Q: What does PET-OMAD-S+D3(BJ) (machine-learned potential) give for ordered Ga<sub>0.75</sub>Al<sub>0.25</sub>N in P3m1 (uniaxial strain ε = -1.5% along [0001])?
A: The energy relative to the unstrained structure is 2.645 meV atom⁻¹ and the uniaxial normal stress (compression negative) is -5.150 GPa.

Q: What does GGA-PBE give for MnSn<sub>3</sub>Te<sub>4</sub> in Pm-3m?
A: The lattice parameter a is 6.273 angstrom, the ρ is 6.199 g cm⁻³ and the ⟨d<sub>NN</sub>⟩ is 3.137 angstrom.

Q: What does GGA-PBE give for TaGa<sub>3</sub> in I4/mmm (P = 3 GPa) (remark: doubtful)?
A: The direction-averaged Drude plasma frequency is 2.591 eV, the ab-plane unscreened plasma frequency is 2.591 eV, the intraband plasma energy for polarisation parallel to the c axis is 2.591 eV and the ab-plane ρ × λ is 41.51 10⁻¹⁶ Ω m².

Q: What does GGA-PBEsol give for ordered TiSi<sub>0.75</sub>Ge<sub>0.25</sub> in P2/m (uniaxial [001] strain of +1.6%, laterally clamped)?
A: The density of states within about 0.2 eV of the Fermi energy is 0.529 states/eV per atom, the energy relative to the unstrained structure is 2.323 meV atom⁻¹ and the uniaxial normal stress (compression negative) is 3.926 GPa.

Task: estimate the rigid-ion Morse (force field) result for ordered Mg<sub>0.8</sub>Zn<sub>0.2</sub>O in R-3m (remark: without LO-TO splitting).
Answer: highest Γ-point phonon frequency 719 1/cm

Task: estimate the DFT-LDA result for TaTiPd<sub>2</sub>Si<sub>4</sub> in Pm (P = 10 GPa).
Answer: density of states within about 0.2 eV of the Fermi energy 0.413 states/eV per atom

Q: What does revPBE+D3 give for ordered Ga<sub>0.5</sub>Al<sub>0.5</sub>N in P3m1 (under biaxial strain of -3% in the (0001) plane, other dimensions fixed)?
A: The calculated E<sub>g</sub> (direct) is 2.981 eV.

Q: What does GGA-PBEsol give for Nb5Ti3N8 in P2/m (-1% uniaxial strain along [010])?
A: The mean atomic volume is 10.0 Å^3/atom.

Task: estimate the DFT-LDA result for WTaSe<sub>4</sub> in P-3m1.
Answer: density of states within about 0.4 eV of the Fermi energy 0.353 states/eV per atom

Task: estimate the SevenNet-l3i5 (machine-learned potential) result for Sc3SbSe3Te3 in Cm.
Answer: shear modulus (VRH average) 6.70 GPa, VRH-averaged elastic modulus E 16.68 GPa, ν (Hill average) 0.244, polycrystalline longitudinal sound velocity 2.050 km s⁻¹, transverse elastic wave velocity in the polycrystal 1.193 km s⁻¹ and Debye temperature from elastic constants 125.6 K

Q: What does RPBE give for La<sub>2</sub>CoTiO<sub>6</sub> in P4/mmm (remark: doubtful)?
A: The total magnetic moment per atom is 0.07 Bohr magnetons per atom.

Task: estimate the RPBE result for PbHfH<sub>6</sub> in C2/m.
Answer: mean atomic volume 9.4 Å^3/atom